{"compound": "TiRu2Ni", "space_group": "P4/mmm", "method": "PBEsol", "wavenumber of the lowest-lying optical phonon at the Brillouin zone centre (negative if imaginary) [1/cm]": 147.9}
{"compound": "Co2Cu5Ni5", "space_group": "C2/m", "method": "SevenNet-0 (machine-learned potential)", "wavenumber of the lowest-lying optical phonon at the Brillouin zone centre (negative if imaginary) [1/cm]": 108.3}
{"compound": "Hg3ZnS4", "space_group": "Amm2", "method": "Stillinger-Weber (force field)", "wavenumber of the lowest-lying optical phonon at the Brillouin zone centre (negative if imaginary) [1/cm]": 53.57}
{"compound": "MoPd7", "space_group": "P-6m2", "method": "PBEsol", "wavenumber of the lowest-lying optical phonon at the Brillouin zone centre (negative if imaginary) [1/cm]": 42.77}
{"compound": "MnTiBr6", "space_group": "R-3", "method": "PBEsol", "wavenumber of the lowest-lying optical phonon at the Brillouin zone centre (negative if imaginary) [1/cm]": 57.37}
{"compound": "NbNi", "space_group": "P4/mmm", "method": "MACE-MPA-0 (machine-learned potential)", "wavenumber of the lowest-lying optical phonon at the Brillouin zone centre (negative if imaginary) [1/cm]": 105.8}
{"compound": "InAl5P5Sb", "space_group": "Cm", "method": "MACE-MPA-0 (machine-learned potential)", "wavenumber of the lowest-lying optical phonon at the Brillouin zone centre (negative if imaginary) [1/cm]": 68.13}
{"compound": "Co5Ga3", "space_group": "Cmmm", "method": "PET-OMat-S (machine-learned potential)", "wavenumber of the lowest-lying optical phonon at the Brillouin zone centre (negative if imaginary) [1/cm]": 106.8}
{"compound": "AlB2-type chromium diboride", "system": "(0001) plane strained biaxially by +1.5%", "method": "BEEF-vdW", "remark": "doubtful", "wavenumber of the lowest-lying optical phonon at the Brillouin zone centre (negative if imaginary) [1/cm]": 421.8}
{"compound": "RbBrCl2", "space_group": "R-3m", "method": "LDA", "wavenumber of the lowest-lying optical phonon at the Brillouin zone centre (negative if imaginary) [1/cm]": 69.82}
{"compound": "Zn6NSbBi2", "space_group": "Fm-3m", "method": "PET-OMat-S (machine-learned potential)", "wavenumber of the lowest-lying optical phonon at the Brillouin zone centre (negative if imaginary) [1/cm]": -83.63}
{"compound": "Cu2AgIn4", "space_group": "R-3m", "method": "HSE06", "wavenumber of the lowest-lying optical phonon at the Brillouin zone centre (negative if imaginary) [1/cm]": 57.90}
{"compound": "Hf2SnV2S10", "space_group": "P-3m1", "method": "rVV10", "wavenumber of the lowest-lying optical phonon at the Brillouin zone centre (negative if imaginary) [1/cm]": -153.4}
{"compound": "LiHf2N3", "space_group": "P-3m1", "method": "PET-OMAD-S+D3(BJ) (machine-learned potential)", "wavenumber of the lowest-lying optical phonon at the Brillouin zone centre (negative if imaginary) [1/cm]": 75.81}
{"compound": "Na2HgBr4", "space_group": "Cmmm", "method": "PBEsol", "wavenumber of the lowest-lying optical phonon at the Brillouin zone centre (negative if imaginary) [1/cm]": 45.21}
{"compound": "Zr8Pt4Zn3Hg", "space_group": "Immm", "method": "MACE-MPA-0 (machine-learned potential)", "wavenumber of the lowest-lying optical phonon at the Brillouin zone centre (negative if imaginary) [1/cm]": -32.86}